Calculated properties

Crystal & Symmetry & Functional & Result \\
\hline
Y4Te2SeS & P2/m & r²SCAN+rVV10 & L* value 70; CIELAB a* (+ red, − green) 2; color parameter b* 21; CIELAB chroma C* 21 \\
N$_{8}$NpSr$_{3}$Th$_{3}$ & R$\bar{3}$m & r²SCAN & energy above hull (E$_{hull}$) 27 meV per atom; cohesive energy 5.88 eV/atom; ρ 7.79 g/cm3; SOC-corrected formation energy -1.506 eV/atom \\
In$_{3}$SeTe$_{2}$ & I4/mmm & r²SCAN+rVV10 & C11 76.0 GPa; C12 47.0 GPa; C13 37.8 GPa; C33 68.3 GPa; C44 13.6 GPa; C66 23.3 GPa \\
yttrium metaborate & Ibam & r²SCAN & c-axis hole effective mass 1.1 m0; effective mass of holes in the a direction 5.8 m0; hole mass along the b-axis 6.7 m0 \\
Mg$_{2}$P$_{3}$RbZn$_{2}$ & R$\bar{3}$m & r²SCAN & Mg quadrupolar coupling constant C$_{Q}$ (absolute value) 10.2 MHz; highest-frequency Mg NQR line 3.05 MHz; V$_{zz}$(Zn) -5.31 ×10²¹ V/m²; Zn quadrupolar asymmetry parameter η$_{Q}$ 0.00; Zn quadrupolar coupling constant C$_{Q}$ (absolute value) 15.7 MHz; highest-frequency Zn NQR line 4.70 MHz \\
H$_{6}$K$_{4}$Mg & P4/mnc & r²SCAN & number of electrons in occupied 3p states per K atom 6.0; centroid of the occupied K 3p PDOS (E$_{VBM}$ = 0) -13.24 eV; number of electrons in occupied 1s states per H atom 1.6; centroid of the occupied H 1s PDOS (E$_{VBM}$ = 0) -0.93 eV \\
InNi$_{6}$Te$_{2}$ & I4mm & r²SCAN & resistivity × MFP, worst axis 62.0 ×10⁻¹⁶ Ω m² \\
BaGa$_{12}$Ni$_{6}$ & R$\bar{3}$m & r²SCAN & R at λ = 450 nm 56 %; R at λ = 550 nm 59 %; R at λ = 633 nm 62 %; R at λ = 650 nm 63 % \\